Computed values

Calculations on an O atom (neighbours Ga at 1.86 Å (which has 4 O), In at 2.10 Å (5 O), In at 2.15 Å (5 O)) in amorphous InGaZnO4 generated with a cooling rate of 270 K/ps (sample 1, generated by quenching, no defect introduced, smeared by 1 eV, energy axis anchored to the peak position measured for ZnO) with r2SCAN with half a core hole (remark: not checked against measurements; a learned potential made the glass) yield an O K-edge absorption cross section at the 1st of 2 peaks of 0.79 Mb and a maximum cross-section σ_max of O K-edge absorption peak 2 of 2 of 1.23 Mb.